Simulation summary

crystal, space group, method, volume per atom [Å³ per atom]
LaCd2SiN, Cmcm, r2SCAN meta-GGA, 19.9